Simulation summary

According to r²SCAN+U, monoclinic FeO₆P₂ in No. 15 has an electron eff. mass (22° off the (100) normal) of 18 m_e.